substitutional Ag at a lattice site 2.3 Å below the stepped Ru(101̄5) surface by r2SCAN+rVV10 on rescaled rev-vdW-DF2 geometries (remark: the same calculation in rev-vdW-DF2 missed its lab check on pure metals) → substitution energy (Ag taken from solid Ag, Ru returned to solid Ru) 1.92 eV, segregation energy (from the like site 3.9 Å deep, negative if this site is favored) 0.17 eV
Ga in place of one Co atom in the top plane of the ferromagnetic Co(0001) surface by r2SCAN+rVV10 on rescaled rev-vdW-DF2 geometries (remark: the same calculation in rev-vdW-DF2 missed its lab check on pure metals) → substitution energy (Ga taken from gaseous GaH3 minus 3/2 H2, Co returned to ferromagnetic solid Co) -2.65 eV, segregation energy (from the like site 4.0 Å deep, negative if this site is favored) -0.85 eV